{"formula": "trigonal La6Al16Sn16Sb21", "sg": "P-3m1", "xc": "r²SCAN", "crystal density [g/cm³]": 5.04, "formation energy ΔE_cp relative to the most competing phases [meV per atom]": 36, "energy of cohesion [eV atom⁻¹]": 3.58, "Fermi-level density of states [per eV per atom]": 0.09}
{"formula": "rhombohedral ordered SrThAs1.5P0.5", "sg": "R-3m", "case": "temperature: 300, grain: 50", "xc": "r²SCAN+rVV10", "lattice thermal conductivity along the most conductive direction at 300 K (BTE, r2SCAN) [W m⁻¹ K⁻¹]": 5.93, "isotopically pure average lattice thermal conductivity at 300 K (r2SCAN, BTE) [W m⁻¹ K⁻¹]": 5.47, "four-phonon scattering fraction for heat-carrying modes at 300 K from the Boltzmann transport equation with r2SCAN [%]": 5.1, "mean free path above which phonons carry half of the heat at 300 K (Boltzmann transport, r²SCAN) [nm]": 69.4, "r2SCAN phonon thermal conductivity in the a direction at 300 K from Boltzmann transport theory [W m⁻¹ K⁻¹]": 5.22, "component of the lattice thermal conductivity tensor along b at 300 K (DFT-r2SCAN, BTE) [W m⁻¹ K⁻¹]": 5.22}
{"formula": "Ga2O3", "sg": "Ia-3", "xc": "MPB, on r²SCAN with the gap of HSE06", "min. wavelength for anomalous dispersion (negative β_2) in a waveguide [nm]": 574}
{"formula": "monoclinic Sc3SiSe2", "sg": "C2/c", "xc": "r²SCAN", "V/N [Å³/atom]": 20.5}
{"formula": "orthorhombic Sr7Ru3O13", "sg": "Pbam", "xc": "r²SCAN+DMFT at 600 K with no U on the anions", "DMFT optical spectral weight below 0.5 eV relative to band theory [%]": 74, "light transmittance τ_v (10 nm film, DMFT) [%]": 77, "fraction of incident solar energy absorbed by the flat metal surface in DMFT [%]": 73, "optical absorption coefficient α at λ = 633 nm (DMFT) [per μm]": 6.1, "DMFT reflectance at 633 nm [%]": 14, "computed paramagnetic-state gap in the dynamical mean-field theory calculation of optical properties [eV]": 0.0}
{"formula": "Sc15Os5C19", "sg": "P2/m", "xc": "r²SCAN+rVV10", "signed spin polarisation of the current (majority +, minority −) [%]": 0.00, "square root of the Fermi-surface average of v_F² [10⁵ m/s]": 2.57, "ω_p,min over all directions [eV]": 1.08, "product of bulk resistivity and electron mean free path [10⁻¹⁶ Ω m²]": 39.1, "ρλ along the best axis [10⁻¹⁶ Ω m²]": 17.9, "ρλ along the worst axis [10⁻¹⁶ Ω m²]": 110.6}
{"formula": "Tl2SeS", "sg": "P4/mbm", "xc": "r²SCAN+rVV10", "computed E_gap [eV]": 0.43}
{"formula": "Hf2ZrB4C", "sg": "R-3m", "xc": "r²SCAN", "formation enthalpy [eV atom⁻¹]": -1.04}